DFT results

Crystal; Space group; System; Theory; Remark; b(⁹¹Zr) (axial hf coupling, A∥ = a + 2b) [MHz]
monoclinic ZrO2; P21/c; C on O's site next to a vacancy of O, charge +1, spin 1/2, on the O site with 4 Zr at a mean 2.21 Å and the O site with 3 Zr at a mean 2.09 Å, about C1 symmetry, nucleus: Zr with 6 O at 2.06 to 2.32 Å and 1 C at 2.39 Å, 2.39 Å from the atom with the most spin; DD-PBE0 on HSE06 geometries; "this charge is never the stable one; the isotropic part lacks core polarization"; -5.82